substrate-free ZrO<sub>2</sub> film 8 cation layers thick, cut parallel to the (011) plane of the monoclinic P21/c crystal, surface oxygen replaced by fluorine (2 F per O), 2 O exchanged per side per 38 Å² by r2SCAN+rVV10 (remark: not checked against measurements; the k-mesh can miss a band edge) => ionisation energy (mean of both faces) 9.61 eV, electron affinity (mean of both faces) 5.30 eV, calculated band gap (counting any surface states) 4.31 eV